According to RPBE, Zn migration along the hcp Ru (11-22)[1-100] symmetric tilt GB (remark: the same calculation in r2SCAN missed its lab check) has an Ea along [1-100], with any defect formation energy included of 3.72 eV, an Ea along [11-2-3], with any defect formation energy included of 3.29 eV, an activation energy difference relative to bulk diffusion, along the easiest direction of -1.11 eV and an activation enthalpy of s·δ·Dgb relative to volume diffusion, lowest-energy direction of -1.46 eV.